Calculated properties

aqueous Ge(OH)₃-OSiH₃ + HF reaction (Ge–O cleavage, SiGe oxide cluster model), 6 additional explicit water molecules, 1 M etchant, associative mechanism
functional: r2SCAN-D4/SMD//B3LYP-D4
remark: this method missed its lab check
Gibbs energy of the reactant complex relative to the separated reactants (25 °C): 12.4 kJ/mol
Gibbs energy of the first transition state relative to the separated reactants (Ge-F forms, 25 °C): 25.1 kJ/mol
Gibbs energy of the first intermediate relative to the separated reactants (adduct, 25 °C): 2.4 kJ/mol
Gibbs energy of the second transition state relative to the separated reactants (2 H transfers, 25 °C): 15.6 kJ/mol
Gibbs energy of the second intermediate relative to the separated reactants (adduct, 25 °C): 12.7 kJ/mol
Gibbs energy of the third transition state relative to the separated reactants (Ge-O breaks, 25 °C): 29.2 kJ/mol